Calculated properties

r2SCAN meta-GGA run on Ge2BiSbS5 (Cm, no. 8) (remark: doubtful: the cell and its end members may not have kept one structure) finished: ΔE_mix vs. Cm Ge2Sb2S5 and Cm Ge2Bi2S5 = 1.657 meV/atom